{"formula": "cubic Ir", "sg": "Fm-3m, No. 225", "case": "freestanding 0.68 nm thick membrane with (110) surface orientation, made, 5 layers of atoms, upper face decorated with ordered chlorine adatoms at an areal density of 9.5 nm⁻²", "xc": "r2SCAN", "remark": "magnetic here, unlike the bulk, perhaps spuriously; functionals differ widely on its moments", "largest atomic moment, m_max [μ_B]": 0.60, "lowest site magnetic moment (largest moment taken as positive) [μ_B]": 0.00, "signed sum of atomic magnetic moments in the 6-atom cell [μ_B]": 1.18}
{"formula": "cubic Rh", "sg": "Fm-3m, No. 225", "case": "freestanding 1.35 nm thick membrane with (110) surface orientation, made, number of atomic layers N = 10", "xc": "r2SCAN", "remark": "magnetic here, unlike the bulk, perhaps spuriously; functionals differ widely on its moments", "largest atomic moment, m_max [μ_B]": 0.83, "lowest site magnetic moment (largest moment taken as positive) [μ_B]": -0.83, "signed sum of atomic magnetic moments in the 10-atom cell [μ_B]": 0.00}
{"formula": "cubic Ta", "sg": "Im-3m, No. 229", "case": "free-standing wire, 1.06 nm across and running along [100],, 16 atoms/cell", "xc": "r2SCAN", "remark": "magnetic here, unlike the bulk, perhaps spuriously; another spin state competes", "largest atomic moment, m_max [μ_B]": 0.07, "lowest site magnetic moment (largest moment taken as positive) [μ_B]": 0.01, "signed sum of atomic magnetic moments in the 16-atom cell [μ_B]": 0.76}
{"formula": "cubic TiN", "sg": "Fm-3m, No. 225", "case": "freestanding 3.06 nm thick membrane with (111) surface orientation, made, 25-layer slab, Ti-terminated on both sides", "xc": "PBEsol on rescaled r2SCAN geometries", "largest atomic moment, m_max [μ_B]": 0.40, "lowest site magnetic moment (largest moment taken as positive) [μ_B]": -0.06, "signed sum of atomic magnetic moments in the 25-atom cell [μ_B]": 0.66}
{"formula": "cubic NiAl", "sg": "Pm-3m, No. 221", "case": "free-standing wire, 0.46 nm across and running along [100],, modeled as a periodic Al2Ni2 cell of 4 atoms", "xc": "r2SCAN", "remark": "the relaxation wasn't fully converged; magnetic here, unlike the bulk, perhaps spuriously; its moments gain little, and may vanish with more k-points", "largest atomic moment, m_max [μ_B]": 0.14, "lowest site magnetic moment (largest moment taken as positive) [μ_B]": 0.01, "signed sum of atomic magnetic moments in the 4-atom cell [μ_B]": 0.30}
{"formula": "hexagonal WC", "sg": "P-6m2, No. 187", "case": "freestanding 1.17 nm thick membrane with (11-20) surface orientation, made, number of atomic layers N = 8", "xc": "PBEsol on rescaled r2SCAN geometries", "remark": "functionals differ widely on its moments", "largest atomic moment, m_max [μ_B]": 0.00}
{"formula": "hexagonal Co", "sg": "P6_3/mmc, No. 194", "case": "free-standing wire, 0.45 nm across and running along [0001],, 6 atoms/cell", "xc": "RPBE on rescaled PBEsol geometries", "largest atomic moment, m_max [μ_B]": 2.01, "signed sum of atomic magnetic moments in the 6-atom cell [μ_B]": 12.06}
{"formula": "cubic CoSi", "sg": "P2_13, No. 198", "case": "freestanding 1.1 nm thick membrane with (100) surface orientation, made, 20-atomic-layer slab, Co/Si termination on both sides, each cut 0.87 Å above the adjacent Co/Si layer", "xc": "RPBE on rescaled r2SCAN geometries", "remark": "functionals differ widely on its moments", "largest atomic moment, m_max [μ_B]": 0.24, "lowest site magnetic moment (largest moment taken as positive) [μ_B]": -0.02, "signed sum of atomic magnetic moments in the 20-atom cell [μ_B]": 1.04}
{"formula": "hexagonal TaN", "sg": "P-6m2, No. 187", "case": "free-standing wire, 0.73 nm across and running along [10-10],, modeled as a periodic Ta10N10 cell of 20 atoms", "xc": "RPBE on rescaled r2SCAN geometries", "largest atomic moment, m_max [μ_B]": 0.33, "lowest site magnetic moment (largest moment taken as positive) [μ_B]": -0.06, "signed sum of atomic magnetic moments in the 20-atom cell [μ_B]": 1.00}
{"formula": "IrSi", "sg": "Pnma", "case": "free-standing 0.44 nm diameter [100] nanowire, 6 atoms per repeat, as Ir3Si3", "xc": "RPBE on rescaled r2SCAN geometries", "remark": "partly reconstructed from the ideal cut", "largest atomic moment, m_max [μ_B]": 0.22, "lowest site magnetic moment (largest moment taken as positive) [μ_B]": 0.02, "signed sum of atomic magnetic moments in the 6-atom cell [μ_B]": 0.50}
{"formula": "cubic RuAl", "sg": "Pm-3m, No. 221", "case": "free-standing wire, 0.49 nm across and running along [110],, modeled as a periodic Al3Ru3 cell of 6 atoms", "xc": "RPBE on rescaled r2SCAN geometries", "remark": "partly reconstructed from the ideal cut; functionals differ widely on its moments; its moments gain little, and may vanish with more k-points; another spin state competes", "largest atomic moment, m_max [μ_B]": 0.12, "lowest site magnetic moment (largest moment taken as positive) [μ_B]": 0.00, "signed sum of atomic magnetic moments in the 6-atom cell [μ_B]": 0.20}
{"formula": "cubic CoAl", "sg": "Pm-3m, No. 221", "case": "free-standing wire, 0.85 nm across and running along [110],, modeled as a periodic Al10Co10 cell of 20 atoms", "xc": "RPBE on rescaled PBEsol geometries", "largest atomic moment, m_max [μ_B]": 1.39, "lowest site magnetic moment (largest moment taken as positive) [μ_B]": -1.19, "signed sum of atomic magnetic moments in the 20-atom cell [μ_B]": 1.40}